* Ru3Ga2Al(0 1 0) surface (No. 65), film thickness 12.7 Å: BLYP calculated Eg 0.00 eV
* Hg2SnGeP4 (No. 82): HSE12s calculated Eg 0.67 eV
* HfZrO (No. 156): PBEsol+U calculated Eg 0.00 eV
* CoAu2CuSn4(11-20) surface (No. 156), film thickness 6.2 Å: HSE06 calculated Eg 0.00 eV
* LaLu3Ni4Sn2 (No. 38): MS0 calculated Eg 0.00 eV
* LaYPd2In4(0 1 0) surface (No. 38), film thickness 11.4 Å: HSE06 calculated Eg 0.00 eV
* PdGaO2(11-20) surface (No. 166), film thickness 7.3 Å: HSE06 calculated Eg 0.00 eV
* RbLi2YCl6 (No. 148): r2SCAN+rVV10 calculated Eg 5.77 eV
* NiAgCu3(11-20) surface (No. 160), film thickness 3.9 Å: PBEsol+DMFT calculated Eg 0.00 eV
* CrSb3S8 (No. 166), 2D form, 2 layers thick: PBEsol+DMFT calculated Eg 0.00 eV
* Y6Ga2Al(10-10) surface (No. 189), film thickness 20.2 Å: PBEsol calculated Eg 0.00 eV
* YRuSi (P4/nmm), (100) surface, 6.2 Å film: HSE06 calculated Eg 0.00 eV